Simulation summary

Calculations on *Ru(CH₂CHCHCH₂)(CO)₃ → *Ru(CH₂CHCHCH)(CO)₃ + *H on CH₂CHCHCH₂*-precovered Ru(0001), 1.9 CH₂CHCHCH₂* nm⁻² (1.59 nm² surface supercell) with RPBE//rev-vdW-DF2 (remark: a ligand is bound by another atom than usual) yield an activation barrier relative to the adsorbed reactant of 0.36 eV. Calculations on CH₂CHC* → CHCHC* + H* on Al/Cu-terminated η2-CuAl(001) (axes b < c < a) with RPBE//rev-vdW-DF2 yield an activation barrier relative to the adsorbed reactant of 1.48 eV. Calculations on the reaction SiI3CH2CHCH2* → CH2CHCH2* + SiI3* on Ni/Si-terminated NiSi(010) (axes b < a < c) with rev-vdW-DF2 (remark: this method missed its lab check; only an estimate, as no saddle converged) yield an activation barrier relative to the adsorbed reactant of 0.65 eV and a transition-state energy referenced to the vapour-phase reactant of -1.71 eV. Calculations on AlH₂(CH₃O)* → AlH₂* + CH₃O* on D0₂₃ ZrAl₃(110) (Al-terminated) with RPBE//rev-vdW-DF2 yield an activation barrier relative to the adsorbed reactant of 0.72 eV and a transition-state energy referenced to the vapour-phase reactant of -1.15 eV. With RPBE//rev-vdW-DF2, we obtain for the reaction Ni(PF3)4* → Ni(PF3)3* + PF3* on Al-terminated Ni2Al3(10-11) (remark: only an estimate, as no saddle converged; the reactant is unbound in this method, so this means little) an activation barrier relative to the adsorbed reactant of 1.47 eV. With rev-vdW-DF2, we obtain for the dissociation of adsorbed HCO to adsorbed CH and O on Sc/Si-terminated ScSi(010) (unit cell with c < a < b) (remark: this method missed its lab check) an activation barrier relative to the adsorbed reactant of 0.74 eV. Calculations on the decomposition of chemisorbed or physisorbed SiCl₃F to surface-bound SiCl₃ and F on Si/Ti-terminated Ti₅Si₃(0001) with RPBE//rev-vdW-DF2 (remark: the program warned about an electronic state; the barrier may be too low, as DFT didn't follow the whole path) yield an activation barrier relative to the adsorbed reactant of 0.25 eV and a transition-state energy referenced to the vapour-phase reactant of -0.77 eV. Calculations on the reaction Mo(CH2CHCH2)Cp(CO)2* → Mo(CH2CHCH2)Cp(CO)* + CO* on Mo(110) precovered with 11.4 O per nm² (1.75 nm² cell) with optB88-vdW//rev-vdW-DF2 (remark: the same calculation in rev-vdW-DF2 missed its lab check on clean surfaces' barriers; the layer rearranges into a higher form than its reference, and a lower one may exist; the layer has a lower arrangement that the search missed; only an estimate, as no saddle converged) yield an activation barrier relative to the adsorbed reactant of 1.21 eV.